Computed values

When Ag3Pd5 [C2/m] (C2/m order with 46% unlike pairs) is calculated with EAM (force field), the V/N is 15.5 A^3/atom.
When Mg<sub>3</sub>Cd<sub>4</sub>S<sub>2</sub>Se<sub>5</sub> [R3m, no. 160] ((11-20) biaxial strain, ε<sub>∥</sub> = +2.4%, ε<sub>⊥</sub> = 0) is calculated with r2SCAN meta-GGA, the calculated band gap is 0.44 eV.
We ran PBEsol+U on BaSrZrTiO6 [F-43m] (remark: doubtful) and found that its direction-averaged hole mass m<sub>h</sub> (harmonic mean) is 1.191 m₀.
We ran DFT (PBEsol) on SnTaSe<sub>2</sub> [P6<sub>3</sub>/mmc, no. 194] and found that its V/N is 22.8 A^3/atom.
We ran DFT (PBEsol) on Fe<sub>10</sub>Si [C2/m, no. 12] (↑↓↑↓ spin stacking of (010) planes) (remark: doubtful: the cells may differ in a second way, such as a distortion that only some of them made, so their differences needn't come from the stated change) and found that its V/N is 10.2 A^3/atom.
We ran HSE06+D3 on C<sub>8</sub>H<sub>4</sub>N<sub>2</sub> [P2<sub>1</sub>/c, no. 14] (pressurized to 2 GPa) and found that its calculated direct band gap is 3.991 eV.
When CoFeVTi [F-43m, no. 216] (under biaxial strain of -1.6% in the (001) plane) is calculated with DFT (PBEsol), the density of states N(E) averaged over approximately E<sub>F</sub> ± 0.2 eV is 0.990 states/eV per atom, the mean Fermi speed is 2.289 10⁵ m/s, the spin polarisation of the electronic states near the Fermi level is 51.65 %, the maximum local spin moment is 1.009 Bohr magnetons, the total energy per atom referenced to zero strain is 6.017 meV/atom and the average in-plane stress (tensile positive) is -4.446 GPa.
We ran r²SCAN+D3(BJ) on C10H6Tl2F4N4 [C2/m] (at 3 GPa) and found that its longest N bond length in the first coordination shell is 1.355 Å and its ΔV/V<sub>0</sub> is -13.18 %.